amorphous gallium zinc oxide with an atomic Ga:Zn ratio of 1:2, Zn atom (bonded to 4 O; to 5 O without the defect; 2.04 Å from the defect) at an O vacancy with one H 3.9 Å away (charge -1; as H on metal; the missing O was bonded to 1 Ga and 3 Zn; the metals nearest to the vacant site are Zn at 1.5 Å, Zn at 1.6 Å, Zn at 1.8 Å, Zn at 2.0 Å and Zn at 3.3 Å)
functional: r2SCAN
remark: not checked against measurements; a learned potential made the glass; metals trap two of the electrons, and in HSE06 such forms are almost never as stable as charge +1; without the cell's charged background, about 0.2 eV higher per unit of positive charge; with the core hole its sign may differ
initial-state Zn 1s binding-energy shift (relative to its element's mean in the defect-free film): 0.23 eV
initial-state Zn 1s binding-energy shift (relative to the same atom without the defect): 0.76 eV

SiCl3-elimination step cyclo[CH(SiCl3)CHCHCHCH]* → (Cp)* + SiCl3* on a Sc/Si-terminated ScSi(010) slab (cell axes ordered c < a < b)
functional: harmonic transition-state theory on rev-vdW-DF2
remark: this method missed its lab check on barriers; no saddle was found on the path
log10 of the forward rate constant in s⁻¹ (200 °C): 13.0
log10 of the forward rate constant in s⁻¹ (300 °C): 13.1
log10 of the forward rate constant in s⁻¹ (400 °C): 13.1
log10 of the backward rate constant in s⁻¹ (300 °C, per site at unit coverages): -7.5
log10 of the reaction probability per collision from the gas (300 °C): 0.0

P substituting for Mo at the coincidence interface of tetragonal MoSi2(110) with O-terminated α-quartz SiO2(0001), most stable site, one solute atom per 1.59 nm², matched at 9:7 surface cells, rotated by 19°, SiO2 strained by 4.4% and 4%
functional: r2SCAN
remark: an idealized interface, with no sites tried inside the SiO2; the partner has distorted
shortest P-Si distance from the solute: 2.46 Å
shortest P-Mo distance from the solute: 2.53 Å
shortest P-O distance from the solute: 3.15 Å
Bader charge of the P solute: -0.71 e
Voronoi volume of the P solute: 16.3 Å³

hydroxylated monoclinic HfO2(-111) with 2.3 terminal OH and 2.3 bridging OH per nm², one impact of a neutral 25 eV Ar atom, incident along the normal, on a line that passes 0.89 Å from O 1.8 Å below the top and 1.97 Å from O 1.3 Å below the top, slab at 0 K
functional: r²SCAN molecular dynamics
remark: not checked against measurements; the total energy wasn't well conserved; one trajectory, not a mean
kinetic energy of the reflected Ar: 2.92 eV
share of its energy that the reflected Ar keeps: 11.7 %

a regular Si atom (as a self-trapping site) near the interface of amorphous HfO2 on amorphous SiO2, 2.9 Å into the amorphous SiO2 from interface 1, at a site bonded to 4 O, Fermi level at the VBM of amorphous HfO2
functional: HSE06
remark: one site in one model; not checked against measurements
formation energy from the neutral site as built (charge 0): 0.00 eV
formation energy from the neutral site as built (charge -1): 6.28 eV

Si0.5Ge0.5 (100) (2×1) dimer-reconstructed surface, one H per dimer atom, with 13.1 extra O/nm², recoil ejection of Si(OH)2 from the surface, kick along the outward normal to the group Si(OH)2 as a whole, which has 2 Si-O bonds to the surface and whose Si lies 1.80 Å below the highest atom, 1.22 nm² cell at 0 K
functional: r2SCAN
mean length of its Si-O bonds to the surface (before the kick): 1.62 Å
mean Si-O bond length within the group (before the kick): 1.63 Å
mean O-H bond length within the group (before the kick): 0.96 Å
total Bader charge of the group (before the kick): 1.64 e
mean Bader charge of the O bonded to it (before the kick): -1.53 e

the aqueous cleavage of the Si-H bond of SiH2(SiH3)-H (a cluster model of silicon) by water (helped by H3PO4), 3 further explicit waters, etchant at 1 mol/L, direct path with no adduct
functional: r²SCAN-D4/SMD//B3LYP-D4
remark: this method missed its lab check
Gibbs energy barrier at 25 °C (largest rise from the reactants or any minimum reached first): 118.7 kJ/mol
log10 of the Eyring rate per bond in s⁻¹ (25 °C, 1 mol/L of etchant): -8.0

beta-Si3N4 (P63/m), Fe on Si's site, in its lowest form at each charge
functional: HSE06
remark: not checked against measurements
relaxation volume (charge -2, Fermi level at the valence band top): 10.5 Å³
relaxation volume (charge -2, Fermi level at the conduction band bottom): 6.1 Å³

amorphous indium gallium zinc oxide with an atomic ratio of In:Ga:Zn = 1:1:2, O atom (of a hydroxyl; neighbours Ga at 1.93 Å (which has 4 O), Zn at 2.06 Å (4 O), In at 2.31 Å (6 O); H at 0.982 Å; 0.98 Å from the defect) at interstitial H (charge +1; as a hydroxyl; nearest metals Ga at 2.4 Å, Zn at 2.5 Å, Ga at 2.7 Å, Zn at 2.8 Å and In at 2.9 Å)
functional: LAK on r²SCAN geometries
remark: such values missed their lab check; a learned potential made the glass
quadrupole coupling C_Q of ¹⁷O: -6.01 MHz
field-gradient asymmetry η: 0.12

RuOF4* on B-precovered Ru(0001), 23.6 B nm⁻², 1.02 nm² cell
functional: RPBE//rev-vdW-DF2
remark: the same calculation in rev-vdW-DF2 missed its lab check on clean surfaces; it may split as it lands; the layer has a lower arrangement that the search missed; the search may have missed a lower arrangement of the layer; it binds differently on the clean surface
change in adsorption energy from the clean surface (positive if weaker): -0.75 eV

scission of surface-bound CH3C(O)2CHCO into surface-bound CH3C(CH)(O)O and CO on Ir(100)
functional: harmonic transition-state theory on RPBE//rev-vdW-DF2
log10 of the forward rate constant in s⁻¹ (200 °C): 9.7
log10 of the forward rate constant in s⁻¹ (300 °C): 10.5
log10 of the forward rate constant in s⁻¹ (400 °C): 11.1
log10 of the backward rate constant in s⁻¹ (300 °C, per site at unit coverages): 0.3

InP, Li-for-In substitution (LiIn), charge -2, Td symmetry, local vibrational mode: the highest of 3, 3-fold degenerate
functional: HSE06 at r²SCAN's lattice
harmonic wavenumber (64-site cell, one k-point): 417 cm-1